Relaxed structures from a DFT study of HfCp2Me2 adsorbed on Si(100)-(2×1), with one H on each dimer atom

They can include metastable forms and reference structures, such as a clean host or a free molecule. Learned potentials proposed many of the starting structures, and made any amorphous part.

A slab (C12H40HfSi56), relaxed in r2SCAN+rVV10 with the first 32 atoms held:
109
Lattice="10.8715 0 0 0 10.8715 0 0 0 31" pbc="T T F"
H 0.806 0.806 5.006
H 6.239 0.804 5
H 1.912 1.912 5.006
H 7.35 1.914 5
H 3.524 3.524 5.006
H 8.957 3.522 5
H 4.63 4.63 5.006
H 10.068 4.632 5
H 0.804 6.239 5
H 6.242 6.242 5.006
H 7.348 7.348 5.006
H 1.914 7.35 5
H 3.522 8.957 5
H 8.959 8.959 5.006
H 4.632 10.068 5
H 10.066 10.066 5.006
Si 0 0 5.928
Si 5.436 0 5.928
Si 2.718 2.718 5.928
Si 8.154 2.718 5.928
Si 0 5.436 5.928
Si 5.436 5.436 5.928
Si 2.718 8.154 5.928
Si 8.154 8.154 5.928
Si 4.077 1.359 7.287
Si 9.513 1.359 7.287
Si 1.359 4.077 7.287
Si 6.795 4.077 7.287
Si 4.077 6.795 7.287
Si 9.513 6.795 7.287
Si 1.359 9.513 7.287
Si 6.795 9.513 7.287
Si 8.131 0.026 8.642
Si 5.46 2.696 8.644
Si 10.846 2.742 8.643
Si 8.177 5.412 8.645
Si 2.696 5.459 8.643
Si 0.024 8.131 8.643
Si 5.413 8.175 8.644
Si 2.741 10.848 8.644
Si 1.354 1.357 9.915
Si 4.079 4.078 9.918
Si 6.794 6.793 9.921
Si 9.514 9.517 9.914
Si 6.799 1.363 10.085
Si 9.511 4.076 10.087
Si 1.36 6.793 10.083
Si 4.077 9.509 10.083
Si 10.869 0 11.237
Si 2.712 2.72 11.224
Si 5.437 5.434 11.242
Si 8.154 8.161 11.226
Si 8.157 2.718 11.495
Si 0.002 5.434 11.484
Si 2.717 8.15 11.486
Si 5.44 10.87 11.476
Si 9.592 1.281 12.738
Si 3.996 1.429 12.702
Si 1.435 3.995 12.726
Si 6.721 4.154 12.742
Si 4.15 6.715 12.732
Si 9.441 6.882 12.712
Si 6.876 9.443 12.723
Si 1.281 9.585 12.726
Si 2.221 0.5 13.935
Si 0.52 2.2 13.947
Si 4.913 3.211 13.929
Si 7.651 5.969 13.934
Si 5.939 7.659 13.938
Si 3.219 4.924 13.951
Si 10.363 8.661 13.95
Si 8.66 10.365 13.957
H 2.612 0.127 15.327
H 0.167 2.56 15.349
H 5.269 2.789 15.317
H 2.843 5.291 15.348
H 8.045 5.641 15.334
H 5.567 8.037 15.334
H 10.741 8.269 15.34
H 8.278 10.741 15.35
H 7.572 3.31 15.746
H 5.708 5.076 16.197
H 9.857 4.417 16.623
C 8.079 3.077 16.669
C 9.291 3.645 17.121
C 5.582 5.131 17.268
H 6.759 1.527 17.581
C 7.648 2.137 17.64
H 8.895 6.682 17.68
H 6.298 7.182 17.745
H 4.74 3.128 17.776
C 5.073 4.102 18.102
C 5.878 6.247 18.081
C 9.608 3.06 18.367
C 8.6 2.124 18.684
Hf 7.482 4.399 18.701
C 8.812 6.204 18.663
H 10.453 3.315 18.988
H 9.829 5.944 18.974
C 5.066 4.586 19.428
C 5.569 5.906 19.415
H 8.437 6.969 19.353
H 8.55 1.528 19.581
H 4.759 4.036 20.304
H 5.724 6.531 20.28
C 7.681 3.961 20.889
H 7.125 3.079 21.226
H 8.731 3.79 21.15
H 7.322 4.805 21.487
